Task: estimate the PBE+D3(BJ) result for a neutral vacancy on the Mo sublattice (VMo) (next to 6 S) in Mo2S3Se (space group P3m1) (24-atom host supercell, chemical potentials taken from the elemental phases).
Answer: formation energy 6.87 eV

Q: What does PET-OMat-S+D3(BJ) (machine-learned potential) give for a two-dimensional crystal of HfSn2S6 (space group C2/m) (thickness 1 layer)?
A: The formation energy is -0.82 eV/atom.

Q: What does DFT-PBEsol give for a (110)-oriented CoNi2Cu2 surface (space group I4/mmm) (3.5 Å thin film)?
A: The magnetic moment is 0.61 μB/atom.

Task: estimate the PET-OMat-S (machine-learned potential) result for Ti2CoNiSi2 (space group Pmn21).
Answer: shear modulus (Hill average) 91.81 GPa and Young's modulus (Hill average) 233.3 GPa

Q: What does AM05 give for a (110) film of MoCoSi (about 8 Å thick (on the ordered crystal's own axes), with Pt for the outermost Co)?
A: The work function is 4.73 eV.

Task: estimate the PBE+D3(BJ) result for a neutral vacancy on the S sublattice (VS) (site 2 of 4) in WMoS2Se2 (space group P3m1) (36-atom host supercell, chemical potentials taken from the elemental phases).
Answer: formation energy 3.45 eV

Q: What does vdW-DF-C09 give for a two-dimensional crystal of α-plumbous oxide (space group P4/nmm) (thickness 1 layer)?
A: The formation energy is -1.08 eV/atom.

Task: estimate the PBEsol+D3(BJ) result for Ca8Bi4SO (space group Cmmm).
Answer: hole mass (harmonic mean over directions) 0.186 m_e, shear modulus (Hill average) 32.25 GPa, Young's modulus (Hill average) 79.87 GPa, highest zone-centre vibration of the computed cell 448.5 cm⁻¹, energy of mixing from Ca4Bi2O and Ca4Bi2S in the I4/mmm structure -17.22 meV/atom and Poisson's ratio (Hill average) 0.238